Simulation summary

## RuCoSi4 in R-3m
GGA-PBEsol results
D(E) averaged from about 0.4 eV below to about 0.4 eV above EF: 0.399 states/eV per atom

## MoP (molybdenum monophosphide) in P63/mmc, hexagonal
r2SCAN meta-GGA results
D(E) averaged from about 0.4 eV below to about 0.4 eV above EF: 0.416 states/eV per atom

## ordered TaWSe2.5Te1.5 in P3m1, trigonal, -2.25% isotropic strain within the (0001) plane
PBE+SOC results
remark: doubtful: the average over energy may be far from the value at the Fermi level itself, and can even change the other way
D(E) averaged from about 0.4 eV below to about 0.4 eV above EF: 0.431 states/eV per atom

## TiRuIr2O8 in Cmm2, orthorhombic, uniaxial [010] strain of +1.6%
GGA-PBE results
D(E) averaged from about 0.4 eV below to about 0.4 eV above EF: 0.507 states/eV per atom
strain-induced change in total energy: 3.056 meV atom⁻¹
uniaxial stress σ (positive in tension): 5.793 GPa

## ordered TiGe0.25Si1.75 in C2, monoclinic, uniaxial [001] strain of +2.4%
r2SCAN meta-GGA results
D(E) averaged from about 0.4 eV below to about 0.4 eV above EF: 0.363 states/eV per atom

## ordered Ta0.25Nb0.75Co2 in P3m1, trigonal, ferromagnetic
DFT-LDA results
D(E) averaged from about 0.4 eV below to about 0.4 eV above EF: 1.462 states/eV per atom
maximum site-projected spin moment: 0.001 μB

## Nb5P6 in P63/mcm
AM05 results
D(E) averaged from about 0.4 eV below to about 0.4 eV above EF: 0.449 states/eV per atom

## Nb3WPt4Si4 in Pm
rSCAN results
D(E) averaged from about 0.4 eV below to about 0.4 eV above EF: 0.530 states/eV per atom

## TaWS4 in Cm, monoclinic, uniaxial [100] strain of +2.4%
GGA-PBE results
remark: doubtful: the average over energy may be far from the value at the Fermi level itself, and can even change the other way
D(E) averaged from about 0.4 eV below to about 0.4 eV above EF: 0.316 states/eV per atom

## Ni11Ge2Te4 in P4mm, tetragonal, at a pressure of 8 GPa
DFT-LDA results
D(E) averaged from about 0.4 eV below to about 0.4 eV above EF: 0.657 states/eV per atom

## Hf3W3C5 in Cm, monoclinic, +1.5% isotropic strain within the (001) plane
GGA-PBE results
D(E) averaged from about 0.4 eV below to about 0.4 eV above EF: 0.369 states/eV per atom

## IrCo2 in P3m1, trigonal, uniaxial [1-100] strain of -0.5%
GGA-PBE results
D(E) averaged from about 0.4 eV below to about 0.4 eV above EF: 1.156 states/eV per atom
maximum site-projected spin moment: 1.716 μB
strain-induced change in total energy: 0.368 meV atom⁻¹
uniaxial stress σ (positive in tension): -1.851 GPa

## ordered Ta2.5Nb0.5CN2 in Cm, monoclinic
r2SCAN meta-GGA results
D(E) averaged from about 0.4 eV below to about 0.4 eV above EF: 0.211 states/eV per atom

## TaW2MoSe8 in Pmm2, orthorhombic
GFN1-xTB (tight binding) results
D(E) averaged from about 0.4 eV below to about 0.4 eV above EF: 0.377 states/eV per atom
shear modulus (VRH average): 32.15 GPa
modulus of elasticity (Hill average): 80.42 GPa
Hill-averaged Poisson ratio: 0.251

## Ta2NbN3 in P-6m2, hexagonal
GGA-PBE results
D(E) averaged from about 0.4 eV below to about 0.4 eV above EF: 0.082 states/eV per atom

## CrZrHfN3 in P3m1, trigonal, using the CrTiHfN3 cell parameters
r2SCAN meta-GGA results
D(E) averaged from about 0.4 eV below to about 0.4 eV above EF: 0.227 states/eV per atom
maximum site-projected spin moment: 2.265 μB